r2SCAN+rVV10 run on YMgSb (I4/mmm) finished: imaginary part of the interband dielectric function at 3 eV = 13, imaginary part of the interband dielectric function at 5 eV = 12
r²SCAN run on CrNi2Si3 (Pmc2_1) finished: Fermi-level density of states = 0.24 per eV per atom
r²SCAN run on La3Ga2Si3 (Cmcm) finished: La 5d electron count per atom (filled states) = 2.2, band center ε_5d − E_F of occupied La states = -2.07 eV, La 4f electron count per atom (filled states) = 0.1, band center ε_4f − E_F of occupied La states = -1.61 eV, Ga 4s electron count per atom (filled states) = 1.0, band center ε_4s − E_F of occupied Ga states = -7.18 eV
r2SCAN+SOC run on BaPb(BO3)2 (R-3) finished: spin splitting of the valence band = 0.00 meV, valence-band linear Rashba/Dresselhaus spin-splitting coefficient = 0.00 eV Å, conduction-band spin splitting Δ_c = 0.00 meV, conduction-band spin-splitting coefficient α = 0.00 eV Å